Calculated properties

With PBEsol, we obtain for Nb4Mn6SiGe (P-3m1) a magnetization M of 0.45 μB per atom.

Calculations on Zn7AuPt2 (P3m1) with r²SCAN+rVV10 yield a density of electronic states g(E) within roughly 0.4 eV on either side of the Fermi level of 0.284 states/eV per atom.

With HSE06, we obtain for Ir2CaSiGe(100) surface (P4/nmm) (6.2 Å film) a density of electronic states g(E) within roughly 0.2 eV on either side of the Fermi level of 0.383 states/eV per atom.

Calculations on rock-salt CeSb(110) surface (11.1 Å film) with HSE06 yield a density of electronic states g(E) within roughly 0.2 eV on either side of the Fermi level of 0.218 states/eV per atom, a spin polarisation near the Fermi level of 12.24 % and a largest atomic spin magnetic moment of 1.007 μB.

Calculations on VGdO4 (I41/amd) with EV93 yield a largest atomic spin magnetic moment of 6.757 μB.

Calculations on Ga2Co(010) surface (Fddd) (6.5 Å film) with AM05 yield a density of electronic states g(E) within roughly 0.2 eV on either side of the Fermi level of 0.812 states/eV per atom.

Calculations on oxygen on the nitrogen site (site 1 of 3) in ZrHfCN (P3m1) (1 in 9) with HSE06 yield a ΔE_sub of -1.28 eV.

With PBEsol, we obtain for rhenium on the manganese site in IrMnZr (C2/m) (1 in 12) a unit cell dimension a of 8.679 Å, a cell length b of 5.305 Å, a unit-cell edge length c of 4.880 Å, a mean dopant–neighbour distance over the 6 closest atoms of 2.559 Å and a ΔV/V (per-atom volumes) of 0.738 %.

Calculations on Ni3Pt5Co2(100) surface (C2/m) (16.3 Å film) with SOGGA yield a magnetization M of 0.79 μB per atom.

With r2SCAN, we obtain for zinc on the copper site in Cu2K3RbAs2 (Pm) (1 in 8) a computed widest gap in the density of states around EF of 0.910 eV and a computed energy gap between occupied and unoccupied states of 0.000 eV.

Calculations on MgCd2Zn3Te6 (Pm) with DD-r²SCANH yield a computed widest gap in the density of states around EF of 2.206 eV and a computed energy gap between occupied and unoccupied states of 2.206 eV.

With r²SCANh, we obtain for iridium on the palladium site in PdMg2O4 (Cmmm) (1 in 4) a net magnetic moment of the simulation cell (spin only) of 1 μB.